DFT-LDA gives t-ZrO2 (space group P42/nmc) with 12.5% Si placed in adjacent cation planes in turn, the planes perpendicular to b of the polar phase (supercell of Zr28Si4O64, σ_ij = 0 for all components) (remark: the same calculation in r2SCAN+rVV10 missed its lab check) an energy relative to the antipolar Pbca phase of -176.6 meV per formula unit.